{"compound": "As3PO2S4", "space_group": "P-1", "method": "r2SCAN+D4", "ρ_calc [g/cc]": 2.98, "energy relative to the most stable decomposition products [meV per atom]": 84}
{"compound": "indium telluride chloride (InTeCl)", "space_group": "Pnnm", "method": "r2SCAN+rVV10", "ρ_calc [g/cc]": 4.82, "energy relative to the most stable decomposition products [meV per atom]": 1, "cohesive energy Ec [eV/atom]": 3.01}
{"compound": "SrTh2O4(O2)", "space_group": "P63/mmc", "method": "r2SCAN meta-GGA", "ρ_calc [g/cc]": 7.93, "cohesive energy Ec [eV/atom]": 6.81}
{"compound": "MgSnN2", "space_group": "I41/amd", "method": "r2SCAN meta-GGA", "ρ_calc [g/cc]": 6.36, "energy relative to the most stable decomposition products [meV per atom]": 89, "cohesive energy Ec [eV/atom]": 4.05}
{"compound": "Sr2CoOsO6", "space_group": "I4/m", "method": "r2SCAN meta-GGA", "ρ_calc [g/cc]": 7.14, "energy relative to the most stable decomposition products [meV per atom]": -25, "cohesive energy Ec [eV/atom]": 5.45, "total density of states (TDOS) at EF [per eV per atom]": 0.21}
{"compound": "LuMn2Si2", "space_group": "I4/mmm", "method": "r2SCAN meta-GGA", "ρ_calc [g/cc]": 7.45, "energy relative to the most stable decomposition products [meV per atom]": -55, "cohesive energy Ec [eV/atom]": 4.64, "total density of states (TDOS) at EF [per eV per atom]": 0.37}
{"compound": "Na6BiH2Cl", "space_group": "R3", "method": "r2SCAN+rVV10", "ρ_calc [g/cc]": 3.10, "cohesive energy Ec [eV/atom]": 2.23}
{"compound": "Y2AlCrO6", "space_group": "P21/c", "method": "r2SCAN+U", "ρ_calc [g/cc]": 5.53, "energy relative to the most stable decomposition products [meV per atom]": 3}
{"compound": "Mg2IrPt2Al", "space_group": "P4mm", "method": "r2SCAN meta-GGA", "ρ_calc [g/cc]": 12.29, "energy relative to the most stable decomposition products [meV per atom]": 26, "cohesive energy Ec [eV/atom]": 5.18, "total density of states (TDOS) at EF [per eV per atom]": 0.18}
{"compound": "CuMnO3", "space_group": "P-1", "method": "DFT (PBE)", "ρ_calc [g/cc]": 5.57, "energy relative to the most stable decomposition products [meV per atom]": 22, "cohesive energy Ec [eV/atom]": 4.57, "total density of states (TDOS) at EF [per eV per atom]": 0.23}
{"compound": "Mn4FeCoAl2", "space_group": "P-4m2", "method": "r2SCAN+rVV10", "ρ_calc [g/cc]": 6.35, "cohesive energy Ec [eV/atom]": 4.15, "total density of states (TDOS) at EF [per eV per atom]": 0.455}
{"compound": "URh2B4", "space_group": "Immm", "system": "NM calculation", "method": "r2SCAN meta-GGA", "ρ_calc [g/cc]": 10.80, "cohesive energy Ec [eV/atom]": 6.24, "total density of states (TDOS) at EF [per eV per atom]": 0.779}
{"compound": "ZrFeBe2", "space_group": "R-3m", "method": "r2SCAN meta-GGA", "ρ_calc [g/cc]": 5.44, "energy relative to the most stable decomposition products [meV per atom]": 115, "cohesive energy Ec [eV/atom]": 4.61, "total density of states (TDOS) at EF [per eV per atom]": 0.50}
{"compound": "YIrPtSi", "space_group": "Cmcm", "method": "r2SCAN meta-GGA", "ρ_calc [g/cc]": 11.58, "cohesive energy Ec [eV/atom]": 6.69, "total density of states (TDOS) at EF [per eV per atom]": 0.288}
{"compound": "Nb6RhIr", "space_group": "Pm-3", "method": "r2SCAN meta-GGA", "ρ_calc [g/cc]": 10.37, "energy relative to the most stable decomposition products [meV per atom]": 0, "cohesive energy Ec [eV/atom]": 6.80, "total density of states (TDOS) at EF [per eV per atom]": 0.55}
{"compound": "Gd6O7Se2", "space_group": "P-3m1", "method": "DFT (PBE)", "ρ_calc [g/cc]": 7.95, "energy relative to the most stable decomposition products [meV per atom]": 26, "cohesive energy Ec [eV/atom]": 6.45}